At the HSE06-D3(BJ)//r2SCAN+rVV10 level, the etch step (*O)2Si(OH)2 + H2O(g) → (*O)Si(OH)3 + *OH (H2O breaking the Si-O back bond; once the site has reacted with 1 H2O) on amorphous SiO2 with 4.1 OH per nm² (at the Si that starts bonded to O at 1.61, O at 1.63, O at 1.63 and O at 1.63 Å, whose 1.63 Å bond breaks, 1.45 nm² cell) (remark: one patch of a glass that a learned potential made; one site of one small amorphous model; the surface is metastable, as it has a lower form) shows a calculated HOMO–LUMO gap of the thin slab before the step, including surface states of 7.39 eV, a pre-reaction highest occupied energy level of the slab with respect to vacuum of -9.02 eV, a lowest unoccupied orbital energy of the initial slab on the absolute vacuum scale of -1.63 eV and a calculated bandgap of the thin slab with surface states in the adsorbed-product configuration of 7.46 eV.
According to r2SCAN+rVV10, the etch step (*N)SiF3 + H2O(g) → *NH + SiF3(OH)(g) (H2O breaking the last Si-N back bond; once the site has reacted with 2 HF) on amorphous Si3N4 with F and NH surface densities of 4.3 and 4.3 nm⁻², respectively (at the Si that starts bonded to F at 1.57, F at 1.57, F at 1.58 and N at 1.68 Å, whose 1.68 Å bond breaks, 1.16 nm² cell) (remark: its edge-sharing tetrahedra may be unusually reactive; one patch of a glass that a learned potential made; one site of one small amorphous model; the reference surface relaxed to a lower form; the surface is metastable, as it has a lower form) has a calculated electronic gap of the thin product slab (surface states included, no gas-phase products present) of 4.15 eV.
At the HSE06-D3(BJ)//r2SCAN+rVV10 level, the etch step (*O)(*Si)(*SiH)SiH + H(g) → (*Si)(*SiH)SiH2 + *O• (H• breaking the Si-O back bond, from the Si side; O inserted in one of its back bonds) on (100) silicon with a 2×1 dimer reconstruction and every dimer atom singly H-terminated (1.18 nm² cell) (remark: its k-points omit Γ, so the gap may be too wide) shows a calculated HOMO–LUMO gap of the thin slab before the step, including surface states of 2.29 eV, a pre-reaction highest occupied energy level of the slab with respect to vacuum of -5.60 eV and a lowest unoccupied orbital energy of the initial slab on the absolute vacuum scale of -3.31 eV.
At the HSE06-D3(BJ)//r2SCAN+rVV10 level, the etch step (*Ge)2(*GeH)GeH + HF(g) + H2O(g) → (*Ge)(*GeH)GeHF + *GeH + H2O(g) (HF breaking the Ge-Ge back bond, with H2O as the proton's relay) on Ge(100)-(2×1), with one H on each dimer atom (1.28 nm² cell) (remark: its k-points omit Γ, so the gap may be too wide) shows a calculated HOMO–LUMO gap of the thin slab before the step, including surface states of 1.75 eV, a pre-reaction highest occupied energy level of the slab with respect to vacuum of -5.11 eV, a lowest unoccupied orbital energy of the initial slab on the absolute vacuum scale of -3.36 eV, a calculated E_gap (thin slab, incl. surface states, TS) of 1.61 eV, a calculated electronic gap of the thin product slab (surface states included, no gas-phase products present) of 1.77 eV and a position of the slab's highest occupied electronic level after the step and loss of any gaseous product (vacuum level set to zero) of -5.39 eV.